Relaxed structures from a DFT study of these cases:
- solid Cr(C7H5F3)(C7H5N) (C7H5F3 has SMILES FC(F)(F)c1ccccc1, C7H5N has SMILES N#Cc1ccccc1); molecular crystal
- gaseous Cr(C7H5F3)(C7H5N) (C7H5F3 has SMILES FC(F)(F)c1ccccc1, C7H5N has SMILES N#Cc1ccccc1)

They can include metastable forms, forms that only their symmetry keeps from distorting, and reference structures, such as a clean host or a free molecule. Many lattices were held, and may come from another functional.

The crystal (Cr(C7H5F3)(C7H5N)), relaxed in rev-vdW-DF2 with the lattice free:
{"group": "P2_1/c", "cell": {"a": 9.699, "b": 7.739, "c": 15.719, "beta": 98.64}, "sites": [["C", "4e", 0.0235, 0.2027, 0.6074], ["C", "4e", 0.0459, 0.108, 0.6853], ["C", "4e", 0.094, 0.2308, 0.9659], ["C", "4e", 0.1074, 0.1654, 0.5417], ["C", "4e", 0.1519, 0.5197, 0.1996], ["C", "4e", 0.2112, 0.0323, 0.555], ["C", "4e", 0.233, 0.5589, 0.1339], ["C", "4e", 0.242, 0.0146, 0.1827], ["C", "4e", 0.2557, 0.1051, 0.2625], ["C", "4e", 0.3323, 0.0526, 0.1223], ["C", "4e", 0.3612, 0.2317, 0.2824], ["C", "4e", 0.4346, 0.1851, 0.1411], ["C", "4e", 0.45, 0.226, 0.7218], ["C", "4e", 0.4715, 0.732, 0.4222], ["Cr", "4e", 0.2395, 0.2138, 0.6589], ["F", "4e", 0.3474, 0.6408, 0.4086], ["F", "4e", 0.4343, 0.5971, 0.9179], ["F", "4e", 0.4712, 0.1995, 0.9943], ["H", "4e", 0.0091, 0.6449, 0.7618], ["H", "4e", 0.0509, 0.6903, 0.4015], ["H", "4e", 0.1566, 0.577, 0.6654], ["H", "4e", 0.1746, 0.582, 0.2626], ["H", "4e", 0.1817, 0.0822, 0.3072], ["H", "4e", 0.2777, 0.0089, 0.506], ["H", "4e", 0.3168, 0.5095, 0.5591], ["H", "4e", 0.3182, 0.6524, 0.1458], ["H", "4e", 0.3666, 0.1935, 0.8417], ["H", "4e", 0.4748, 0.6209, 0.7655], ["N", "4e", 0.0838, 0.1446, 0.9042]]}

A free molecule (14 C, 1 Cr, 3 F, 10 H and 1 N atoms), relaxed in rev-vdW-DF2:
29
pbc="F F F"
H 1.343 -1.864 -2.352
H 3.212 0.505 0.389
H 2.192 0.49 -2.543
H -0.997 -2.294 -1.54
H 1.604 2.312 1.077
H 2.525 -1.904 0.526
H 0.726 2.416 -1.874
H -2.476 -0.375 -0.893
H -0.7 1.712 1.857
H 0.216 -2.511 1.295
N -2.434 3.15 -0.573
F -1.804 -1.045 3.465
F -2.218 -1.947 1.508
F -2.672 0.177 1.862
C -1.792 2.244 -0.932
C -1.758 -0.806 2.114
C 0.683 -1.025 -2.121
C 2.229 0.24 0.786
C 1.161 0.304 -2.233
C -0.641 -1.269 -1.667
C 1.322 1.261 1.178
C 1.843 -1.121 0.869
C 0.343 1.393 -1.851
C -1.48 -0.192 -1.3
C 0.024 0.926 1.629
C 0.54 -1.469 1.297
C -0.99 1.15 -1.381
C -0.377 -0.439 1.665
Cr 0.377 -0.018 -0.257

A free molecule (14 C, 1 Cr, 3 F, 10 H and 1 N atoms), relaxed in rev-vdW-DF2:
29
pbc="F F F"
H -0.64 -0.707 -2.68
H 0.97 0.383 2.895
H -1.623 -2.247 -0.962
H 1.689 0.177 -2.393
H 1.945 1.941 1.188
H -1.367 -0.483 2.619
H -0.28 -2.899 1.062
H 3.042 -0.469 -0.373
H 0.596 2.604 -0.825
H -2.723 0.176 0.609
N 2.82 -2.313 2.611
F -2.702 2.994 -1.185
F -2.865 0.889 -1.784
F -1.188 2.117 -2.508
C 2.222 -2.069 1.639
C -1.969 1.857 -1.414
C -0.034 -1.035 -1.833
C 0.357 0.729 2.06
C -0.59 -1.906 -0.862
C 1.283 -0.535 -1.671
C 0.911 1.602 1.09
C -0.961 0.231 1.899
C 0.158 -2.271 0.283
C 2.047 -0.889 -0.533
C 0.154 1.977 -0.048
C -1.729 0.599 0.765
C 1.489 -1.77 0.449
C -1.166 1.469 -0.211
Cr 0.158 -0.15 0.112

A free molecule (14 C, 1 Cr, 3 F, 10 H and 1 N atoms), relaxed in rev-vdW-DF2:
29
pbc="F F F"
H 1.14 1.607 2.255
H -0.747 -3.038 0.345
H 1.108 2.557 -0.066
H 1.718 -0.814 2.614
H -1.273 -1.615 2.351
H -0.817 -2.038 -1.953
H 1.591 1.086 -2.039
H 2.221 -2.291 0.648
H -1.848 0.806 2.057
H -1.382 0.384 -2.257
N 2.318 -2.259 -2.866
F -3.34 2.414 -0.429
F -1.4 2.736 -1.404
F -1.59 2.954 0.778
C 2.168 -1.555 -1.947
C -1.992 2.199 -0.292
C 1.415 0.979 1.405
C -1.05 -1.997 0.213
C 1.404 1.518 0.093
C 1.742 -0.389 1.608
C -1.35 -1.194 1.346
C -1.105 -1.436 -1.088
C 1.666 0.692 -1.023
C 2.027 -1.226 0.505
C -1.677 0.172 1.185
C -1.41 -0.066 -1.263
C 1.978 -0.693 -0.823
C -1.677 0.745 -0.119
Cr 0.163 -0.236 0.166
